U3As4 in I-43d, neutral U vacancy, 28-atom cell
functional: HSE06 hybrid DFT
DOS within ~0.4 eV of EF: 0.329 states/eV per atom
electron spin polarization in an energy window around EF: 45.26 %
total spin magnetic moment of the cell: 18.18 Bohr magnetons
maximum atom-resolved spin moment: 1.870 Bohr magnetons

intermetallic Pd₁₃Au₃ in Amm2, #38, Zn-on-Pd substitution (ZnPd) (site 1 of 7), 1 in 26
functional: DFT (PBEsol)
DOS within ~0.4 eV of EF: 1.377 states/eV per atom